DFT-PBEsol gives P substituting for Mo at the coincidence interface of tetragonal MoSi2(110) with β-Si3N4(0001) (one solute atom per 0.53 nm², matched at 3:1 surface cells, rotated by 29.9°, Si3N4 strained by 3.1% and 2.8%) (remark: the same calculation in r2SCAN missed its lab check; an idealized interface, with no sites tried inside the Si3N4; the fracture surfaces are metastable; holds only for this coverage, as the guest rebuilds the face; includes a transfer of charge that parted faces wouldn't have) a Rice-Wang change in the work of separation per solute atom (negative if embrittling) (solute on the Si3N4 fracture surface) of 0.11 eV.

DFT-HSE06 gives oxygen interstitial close to the amorphous ZrO$_2$/amorphous Al$_2$O$_3$ interface (1.5 Å into the amorphous Al2O3 from interface 1, bonded to 1 Al + 3 Zr at charge +2, bonded to 3 Al + 1 Zr at charge -2) (remark: one site in one model; shallow levels aren't counted; includes a wider rearrangement of the stack; the defect moves or rebonds away from this site; its depth differs with its charge) a stable charge with the Fermi level at the VBM of amorphous ZrO2 of 2 e and a stable charge with the Fermi level at the CBM of amorphous ZrO2 of -2 e.

DFT-HSE06 predicts that the $\mathrm{H_{i}}$–$\mathrm{Ta_{Zr}}$ pair in monoclinic zirconium oxide (space group P2$_1$/c, #14) (charge -1, spin 1/2, about C1 symmetry, nucleus: O with 3 Zr at 2.09 to 2.25 Å, 1 H at 2.17 Å and 1 Ta at 2.17 Å, 2.17 Å from the atom with the most spin) has an isotropic ¹⁷O hyperfine coupling a of 3.23 MHz, an axial ¹⁷O hyperfine coupling b (A∥ = a + 2b) of -3.07 MHz, a quadrupole coupling eQVzz/h of ¹⁷O of -1.50 MHz, a field-gradient asymmetry η of 0.66, a net spin on the atom (in its Voronoi cell) of 0.031 electrons and a net p spin on the atom (in its PAW sphere) of 0.004 electrons.

rev-vdW-DF2 predicts that the band of the umbrella of CH3 bonded to N (4 modes per cell) at the reacting site after the step O-Mo(NMe2)3* → O-MoH(NMe2)2* + MeN=CH2 (earlier: Mo(NMe2)4 binds at O-H and loses NMe2 as HNMe2) on α-cristobalite SiO2(101) with 4.9 single silanols per nm² (1.6 nm² cell) (remark: such values missed their lab check in r2SCAN+rVV10; the product may have lower forms) has a harmonic wavenumber (intensity-weighted mean) of 1389 cm-1.